Calculated properties

formula  symmetry  case  theory  remark  result
Mo3W4Nb2  P-3m1, #164  (0001) face, d_slab = 8.2 Å  HSE06 hybrid DFT  -  theoretical bandgap energy 0.0 eV
Fe2K6O5  Cm, #8  S substituting for O (site 2 of 3), sublattice concentration 1/10  r2SCAN0  -  theoretical largest spacing between adjacent energy levels near the Fermi level 3.595 eV; theoretical electronic gap between occupied and empty levels 3.595 eV; net magnetic moment of the simulation cell (spin only) 0.000 μB; max. atomic spin moment ms 3.510 μB
GaCdGd  P31m, #157  Al substituting for Ga (next to 6 Cd and 3 Gd), sublattice concentration 1/9  r2SCAN meta-GGA  -  electronic DOS in a window of about ±0.4 eV centered on the Fermi energy 0.279 states/eV per atom; electron spin polarization in an energy window around EF 14.35 %; net magnetic moment of the simulation cell (spin only) 63.82 μB; max. atomic spin moment ms 7.130 μB
CdZn4O5  I-4  (100) surface, 11.0 Å film  HSE06 hybrid DFT  -  theoretical bandgap energy 2.2 eV
Y4LaP5  Immm, #71  (100) face, d_slab = 8.0 Å  DFT-LDA  -  workfunction 3.9 eV
Rh3BSn  P4/mbm, #127  (100) face, d_slab = 11.4 Å  HSE06 hybrid DFT  doubtful: it includes the strain energy of another functional's geometry  E_surf 1.8 J m⁻²
Cd2Hg  I4/mmm, #139  (001) face, d_slab = 8.7 Å  DFT-LDA  -  workfunction 4.2 eV
PdCeSb2  P4/nmm, #129  -  DFT (PBEsol)  -  electronic DOS in a window of about ±0.4 eV centered on the Fermi energy 1.921 states/eV per atom
KLiS  -  (100) film, about 13 Å thick, with Na for the outermost K  r2SCAN meta-GGA  -  electron affinity 1.6 eV
GaIr2W  -  (110)-oriented film, ~10 Å thick  vdW-DF2  -  electronic DOS in a window of about ±0.2 eV centered on the Fermi energy 0.665 states/eV per atom
WYN2  Pnma, #62  (001) face, d_slab = 10.4 Å  r2SCAN meta-GGA  -  average nearest-neighbor distance ⟨dNN⟩ 2.110 Å; film thickness t from the outermost nuclear positions 10.15 Å; shortest interatomic contact 1.897 Å
SnHgBaS4  Ama2, #40  Pb substituting for Ba, sublattice concentration 1/4  r2SCAN meta-GGA  -  volume change per atom -2.265 %
RuCa2H6  Fm-3m, #225  Sc substituting for Ca, sublattice concentration 1/8  DFT (PBEsol)  -  theoretical largest spacing between adjacent energy levels near the Fermi level 2.298 eV; theoretical electronic gap between occupied and empty levels 0.000 eV
YLa5Sb6  C2/m, #12  -  PET-OMAD-S (machine-learned potential)  -  average volume per atom 33 A^3/atom
Hg3Cd4Te7  C2, #5  Al substituting for Cd (site 3 of 4), sublattice concentration 1/8  DFT-LDA  doubtful: it includes the strain energy of another functional's geometry  substitutional energy 0.5 eV
pyrochlore indium germanate  -  Li substituting for Ge, sublattice concentration 1/8  r2SCAN+rVV10  doubtful: it includes the strain energy of another functional's geometry  substitutional energy 6.8 eV